Simulation summary

interstitial hydrogen just below the copper (100) surface, the most weakly bound atom of an adsorbed layer of 10.2 H atoms/nm² (6 per cell), with the others left on the surface, most stable site 2.15 to 4.3 Å deep by r2SCAN+rVV10 on rescaled rev-vdW-DF2 geometries (remark: the same calculation in rev-vdW-DF2 missed its lab check on pure metals; metastable, as a structure with another adatom moved lies lower; reference state: metastable, as a structure with another adatom moved lies lower) => energy relative to adsorbed H 0.64 eV
interstitial hydrogen just below the ruthenium (10-11) surface, the most weakly bound atom of an adsorbed layer of 10.6 H atoms/nm² (7 per cell), with the others left on the surface, most stable site up to 2.15 Å deep by RPBE on rescaled rev-vdW-DF2 geometries (remark: the same calculation in rev-vdW-DF2 missed its lab check on pure metals) => energy relative to adsorbed H 0.99 eV
subsurface interstitial H under the Pd(111) surface, the most weakly bound atom of an adsorbed layer of 15.1 H atoms/nm² (9 per cell), with the others left on the surface, most stable site up to 2.15 Å deep by r2SCAN+rVV10 on rescaled rev-vdW-DF2 geometries (remark: the same calculation in rev-vdW-DF2 missed its lab check on pure metals) => energy relative to adsorbed H 0.40 eV